PET-MAD run on YIr3B2 (11-21) surface in P6/mmm finished: E_ads(N2, molecular) (MLIP energies and geometries) = -1.17 eV, N2 dissociation final-state energy EFS (adjacent fragments, ML potential energies and geometries) = -1.69 eV
PET-MAD run on LaPdIn (11-21) surface in P-62m finished: E_ads(N2, molecular) (MLIP energies and geometries) = -0.54 eV
PET-MAD run on Mo2AlB2 (110) surface in P4/mbm finished: E_ads(N2, molecular) (MLIP energies and geometries) = -1.57 eV